Computed values

Crystal, Case, Functional, Remark, Defect effective U parameter centered on charge state +1 [eV], Defect effective U parameter centered on charge state 0 [eV]
carbon interstitial (C_i) in the vicinity of the SiO2–4H-SiC(11-20) interface, "0.7 Å into the 4H-SiC from interface 2, bonded to 1 C + 3 Si at charge +2, bonded to 1 C + 3 Si at charge -2", r2SCAN meta-GGA, one site in one model; includes a wider rearrangement of the stack; the defect moves or rebonds away from this site; not converged with the cell's size; its depth differs with its charge; the same calculation in HSE06 missed its lab check, 0.98, 1.32